First-principles data

With r²SCAN + spin-orbit coupling, we obtain for electrons in K3MoO3(PO4) (C2/m) (remark: The electrons are so heavy that they may hop rather than move in bands, which the calculation assumes) a thermopower S with 1e+18 carriers/cm³ at 600 K of -756 μV K⁻¹, a thermopower S with 1e+19 carriers/cm³ at 600 K of -557 μV K⁻¹, a thermopower S with 1e+20 carriers/cm³ at 600 K of -358 μV K⁻¹ and a thermopower S with 1e+21 carriers/cm³ at 600 K of -157 μV K⁻¹. Calculations on electrons in orthorhombic BaAu2SnS4 (I222) with r²SCAN + spin-orbit coupling (remark: The undoped crystal's own electrons and holes change the coefficient by 10 μV/K or more up to 10¹⁸ per cm³ at 900 K, and the second set's often at heavier doping and lower temperature too. Those values hang on the gap, and on giving electrons and holes the same relaxation time. r2SCAN usually makes a gap too narrow. HSE06 gives these bands a gap of 1.46 eV) yield a thermopower S with 1e+18 carriers/cm³ at 600 K of -474 μV K⁻¹, a thermopower S with 1e+19 carriers/cm³ at 600 K of -279 μV K⁻¹, a thermopower S with 1e+20 carriers/cm³ at 600 K of -115 μV K⁻¹ and a thermopower S with 1e+21 carriers/cm³ at 600 K of -62 μV K⁻¹. Calculations on electrons in ZnGeN2 (P21/c) with HSE06 + spin-orbit coupling yield a thermopower S with 1e+18 carriers/cm³ at 600 K of -394 μV K⁻¹, a thermopower S with 1e+19 carriers/cm³ at 600 K of -205 μV K⁻¹ and a thermopower S with 1e+20 carriers/cm³ at 600 K of -66 μV K⁻¹. With HSE06 + spin-orbit coupling, we obtain for electrons in tetragonal AgBiOS (P4/nmm) a thermopower S with 1e+18 carriers/cm³ at 600 K of -431 μV K⁻¹, a thermopower S with 1e+19 carriers/cm³ at 600 K of -241 μV K⁻¹ and a thermopower S with 1e+20 carriers/cm³ at 600 K of -101 μV K⁻¹.